Computed values

At the PBEsol level, the neutral Ge vacancy in GeMn$_3$ in Pm$\bar{3}$m, #221 (32-site supercell) (remark: doubtful) shows a net spin moment of the cell of 39.52 μB.
At the r²SCAN level, a Pb substitutional on Al (site 1 of 2) in Al$_2$O$_6$TiY in R3, #146 (x_Pb = 12.5%) (remark: doubtful) shows a net spin moment of the cell of 3 μB.
At the AM05 level, an Au substitutional on Cd in CdHgSSe in R3m, #160 (1 out of 7) (remark: doubtful) shows a net spin moment of the cell of 0.461 μB and a largest spin moment on one atom of 0.102 μB.
At the optB88-vdW level, the neutral Be vacancy (site 2 of 2) in Be$_3$O$_4$Zn in I$\bar{4}$2m, #121 (40-atom supercell at +0.5% (001) epitaxial strain) shows a net spin moment of the cell of 2 μB and a largest spin moment on one atom of 0.240 μB.
At the PBE level, a neutral native Al interstitial in Al$_5$BP$_6$ in Cm, #8 (36-site supercell) (remark: doubtful) shows a net spin moment of the cell of 0.222 μB and a largest spin moment on one atom of 0.023 μB.
According to PBEsol, a neutral Ta-on-Li antisite in ferroelectric LiTaO3 in R3c (40-atom cell) has a net spin moment of the cell of 2 μB.
At the revPBE+D3(BJ) level, a P substitutional on O (site 1 of 2) in Al$_2$O$_6$PbSn in R3, #146 (x_P = 8.33%) shows a net spin moment of the cell of 1 μB and a largest spin moment on one atom of 0.242 μB.
At the PBEsol level, a Sb substitutional on Pb in CaF$_4$Pb in R$\bar{3}$m, #166 (biaxial ε$_∥$ = -1% in (0001) ({111} in cubic indices), 1/4 substitution) shows a net spin moment of the cell of 0.998 μB and a largest spin moment on one atom of 0.349 μB.
At the PBEsol level, neutral antisite Al on the P sublattice (next to 1 B) in Al$_6$BGaP$_8$ in I$\bar{4}$m2, #119 (32-site supercell) (remark: doubtful) shows a net spin moment of the cell of 0.444 μB and a largest spin moment on one atom of 0.031 μB.
According to PW91, an O substitutional on F (1-fold site) in a sheet of vanadium tetrafluoride (x_O = 6.25%) has a net spin moment of the cell of 3 μB and a largest spin moment on one atom of 0.936 μB.
At the PBE level, an Ag substitutional on Cd (next to 4 Te) in CdSeTeZn in P3m1, #156 (1 out of 8) (remark: doubtful: the moment doesn't fit the electron count, so bands are partly filled on this k-mesh) shows a net spin moment of the cell of 0.546 μB and a largest spin moment on one atom of 0.137 μB.
At the r2SCAN+rVV10 level, a Se substitutional on Cl in ordered CsCl$_{0.5}$Br$_{0.5}$ in P4/mmm, #123 (1 out of 8) shows a net spin moment of the cell of 1 μB and a largest spin moment on one atom of 0.492 μB.
At the AM05 level, a Sb substitutional on Sn in GeMg$_2$O$_6$Sn in R3, #146 (1 out of 4) shows a net spin moment of the cell of 0.925 μB and a largest spin moment on one atom of 0.214 μB.
At the PBE+D3(BJ) level, a vanadium substitutional on Mo (next to 3 S and 3 Se) in Mo$_2$S$_7$SeW$_2$ in P3m1, #156 (x_V = 25%) (remark: doubtful: the moment doesn't fit the electron count, so bands are partly filled on this k-mesh) shows a net spin moment of the cell of 0.751 μB and a largest spin moment on one atom of 0.672 μB.
At the PBE level, a C substitutional on N in sinoite (disilicon dinitride oxide) (1 out of 12) shows a net spin moment of the cell of 1 μB and a largest spin moment on one atom of 0.399 μB.
According to rVV10, a neutral Cu interstitial in Ca3PI3 in I4132 (28-atom cell) (remark: doubtful) has a net spin moment of the cell of 0.152 μB and a largest spin moment on one atom of 0.006 μB.
At the revTPSS level, the neutral Si vacancy (4-fold site) in osmium monosilicide in R3, #146 (32-atom supercell at +1% (111) epitaxial strain) (remark: doubtful) shows a net spin moment of the cell of 0.443 μB and a largest spin moment on one atom of 0.115 μB.
According to PBE, C substituting for N (next to 3 Ge) in Ge3Si3N8 in P-6 (1 in 16) has a net spin moment of the cell of 1 μB and a largest spin moment on one atom of 0.546 μB.
According to PBEsol, an In substitutional on Ge in ilmenite-type zinc metagermanate (1 out of 8) has a net spin moment of the cell of 1 μB and a largest spin moment on one atom of 0.053 μB.
According to rev-vdW-DF2, Sb substituting for Mo in 2H-MoSe2 in P63/mmc (1 in 8) has a net spin moment of the cell of 0.996 μB and a largest spin moment on one atom of 0.235 μB.
According to r2SCAN+D3(BJ), S substituting for Cl in CsCl in Cmmm (under -3% of biaxial strain in the (110) plane, 25% S) has a net spin moment of the cell of 1 μB and a largest spin moment on one atom of 0.462 μB.
At the LDA level, an In substitutional on Zn (site 2 of 3) in BeO$_2$Zn in P3m1, #156 (x_In = 11.1%) (remark: doubtful) shows a net spin moment of the cell of 0.101 μB and a largest spin moment on one atom of 0.016 μB.
According to LDA, a neutral Mg-on-Sn antisite in MgSnN2 in R3m (64-atom cell) has a net spin moment of the cell of 1.974 μB and a largest spin moment on one atom of 0.507 μB.
At the r²SCAN level, the neutral Cl vacancy (next to 1 Cd and 2 Zn) in ordered Zn$_{0.75}$Cd$_{0.25}$Cl$_2$ in R$\bar{3}$m, #166 (24-site supercell) shows a net spin moment of the cell of 1 μB and a largest spin moment on one atom of 0.306 μB.
According to PBE+D3(BJ), a neutral native Te interstitial in ordered W$_{0.5}$Mo$_{0.5}$Te$_2$ in P$\bar{6}$m2, #187 (24-site supercell) has a net spin moment of the cell of 0.056 μB and a largest spin moment on one atom of 0.011 μB.
At the r2SCAN+rVV10 level, Fe substituting for W (next to 6 S) in W2S3Se in P3m1 (under +1% of biaxial strain in the (0001) plane, 1 in 8) (remark: doubtful: the moment doesn't fit the electron count, so bands are partly filled on this k-mesh) shows a net spin moment of the cell of 2.124 μB and a largest spin moment on one atom of 2.609 μB.
According to PBE+D4, a P substitutional on S in ordered GaSe$_{0.5}$S$_{0.5}$ in P6$_3$mc, #186 ((0001)-oriented, in-plane biaxial strain of -1.5%, 1 of 8 sites doped) (remark: doubtful: the moment doesn't fit the electron count, so bands are partly filled on this k-mesh) has a net spin moment of the cell of 0.556 μB and a largest spin moment on one atom of 0.146 μB.
According to PBEsol, the neutral O vacancy (site 3 of 6) in K$_3$NdO$_8$P$_2$ in P2$_1$/m, #11 (28-site supercell) has a net spin moment of the cell of 6 μB and a largest spin moment on one atom of 2.847 μB.
At the PBEsol level, Ge substituting for As in CaMgAsI in Pmm2 (1 in 8) shows a net spin moment of the cell of 1 μB and a largest spin moment on one atom of 0.143 μB.
At the LDA level, a Ti substitutional on Ga (site 1 of 2) in defect chalcopyrite mercury gallium selenide (x_Ti = 25%) shows a net spin moment of the cell of 0.910 μB and a largest spin moment on one atom of 0.599 μB.
According to LDA, a H substitutional on O (next to 2 Fe) in barium iron tantalate in P4/mmm, #123 (x_H = 16.7%) (remark: doubtful) has a net spin moment of the cell of 1.974 μB and a largest spin moment on one atom of 1.836 μB.
According to LDA, a Hf substitutional on La in LaN$_3$O$_6$ in R3m, #160 (1 out of 5) (remark: doubtful: the moment doesn't fit the electron count, so bands are partly filled on this k-mesh) has a net spin moment of the cell of 0.806 μB and a largest spin moment on one atom of 0.046 μB.